Sr3LaTi4N8 in #99 | r2SCAN | resistivity × mean free path (ρλ): 32.2 10⁻¹⁶ Ω m² | ρ × λ (best axis): 30.1 10⁻¹⁶ Ω m² | ρ × λ (worst-case axis): 37.3 10⁻¹⁶ Ω m² | current spin polarization (I_maj − I_min)/(I_maj + I_min): 0.00 %
Nb2O3F3 in #199 | PBEsol | resistivity × mean free path (ρλ): 21.0 10⁻¹⁶ Ω m² | ρ × λ (best axis): 21.0 10⁻¹⁶ Ω m² | ρ × λ (worst-case axis): 21.0 10⁻¹⁶ Ω m² | current spin polarization (I_maj − I_min)/(I_maj + I_min): 0.00 %
K3Ge in #1 | r2SCAN | resistivity × mean free path (ρλ): 67.7 10⁻¹⁶ Ω m² | ρ × λ (best axis): 46.3 10⁻¹⁶ Ω m² | ρ × λ (worst-case axis): 92.5 10⁻¹⁶ Ω m² | current spin polarization (I_maj − I_min)/(I_maj + I_min): 0.00 %
Sr2Mg2Ge3 in Cmcm | r2SCAN | resistivity × mean free path (ρλ): 68.3 10⁻¹⁶ Ω m² | ρ × λ (best axis): 40.6 10⁻¹⁶ Ω m² | ρ × λ (worst-case axis): 127.5 10⁻¹⁶ Ω m² | current spin polarization (I_maj − I_min)/(I_maj + I_min): 0.00 %